Simulation summary

- Sc2InN3 (#164): HSEsol theoretical Eg (direct) 3.290 eV
- AlB3N4 (#44): HSE06@PBE theoretical Eg (direct) 4.253 eV
- NaZn2BO3F2 (#155), at 5 GPa: HSE06@PBE theoretical Eg (direct) 5.561 eV
- LiCaGaF6 (P-31c): PBE0@PBE theoretical Eg (direct) 9.506 eV
- ZrSnGe4Si2O16 (#8): HSE06@PBE theoretical Eg (direct) 3.998 eV
- KNaPt4Se3S3 (#8), +1.6% biaxial strain in the (001) plane, other dimensions held: HSE06@PBE theoretical Eg (direct) 1.672 eV
- Al4P2AsSb (#111), -2.4% uniaxial strain along [110]: PBE theoretical Eg (direct) 0.382 eV
- CsLi3S2 (P-3m1): GW (G0W0@LDA) theoretical Eg (direct) 4.647 eV
- alpha-Fe2O3 (#167): PBE (remark: doubtful: the run may have ended in a false, metastable or unconverged electronic or spin state) theoretical Eg (direct) 0.551 eV [lab value: smallest direct gap 2.58 eV (corundum, photoelectrochemical spectral response)]
- ordered Ge0.375Si0.625 (#156): LDA theoretical Eg (direct) 0.554 eV
- ordered Ge0.25Si0.75 (#156), +2.4% biaxial strain in the (0001) plane, other dimensions held: PBE0@PBE theoretical Eg (direct) 1.405 eV
- SnSi2O6 (#5): HSE06 theoretical Eg (direct) 5.426 eV